Simulation summary

Task: estimate the DFT-PBEsol result for trigonal RbKAgRhH₆ [P3m1].
Answer: C11 32.58 GPa, C12 13.61 GPa, C13 1.15 GPa, C33 138.3 GPa and C44 -2.34 GPa

Task: estimate the MACE-MPA-0 (machine-learned potential) result for trigonal Mn₃Al₂Sn [P3̄m1].
Answer: C11 156.2 GPa, C12 69.93 GPa, C13 45.33 GPa, C33 157.2 GPa and C44 11.52 GPa

Q: What does DFT-HSE06 give for Ru7Pd [Im-3m] (remark: doubtful: the cell is unstable against strain in DFT)?
A: The C11 is 73.99 GPa, the C12 is 424.7 GPa and the C44 is 194.4 GPa.

Task: estimate the DFT-PBEsol result for tetragonal Mo₂AlRh [P4/mmm] (remark: doubtful: the cell is unstable against strain in DFT).
Answer: C11 247.3 GPa, C12 309.1 GPa, C13 163.2 GPa, C33 338.3 GPa and C44 102.3 GPa

Task: estimate the DFT-PBEsol result for tetragonal Pb₂GeTe₂F₂ [P4̄m2] (remark: doubtful: the cell is unstable against strain in DFT).
Answer: C11 68.01 GPa, C12 38.01 GPa, C13 39.99 GPa, C33 64.00 GPa and C44 -41.70 GPa

Task: estimate the MACE-MPA-0 (machine-learned potential) result for RbKAu4P2 [I-4].
Answer: C11 22.42 GPa, C12 23.15 GPa, C13 44.87 GPa, C33 100.5 GPa and C44 -0.49 GPa

Q: What does MACE-MPA-0 (machine-learned potential) give for tetragonal Ag₂Cu₂InSn [I4mm]?
A: The C11 is 80.24 GPa, the C12 is 42.66 GPa, the C13 is 55.50 GPa, the C33 is 113.3 GPa and the C44 is -2.00 GPa.

Q: What does DFT-PBEsol give for tetragonal HfInZn [P4/nmm] (remark: doubtful: the cell is unstable against strain in DFT)?
A: The C11 is 117.7 GPa, the C12 is 35.61 GPa, the C13 is 62.65 GPa, the C33 is 85.02 GPa and the C44 is -67.59 GPa.